Simulation summary

- gallium vanadate (space group Cmmm, No. 65), lattice fixed to that of GaTaO₄: DFT (r2SCAN) calculated Eg^dir 0.620 eV
- GaBr2I (space group P63/mmc): M05 calculated Eg^dir 3.742 eV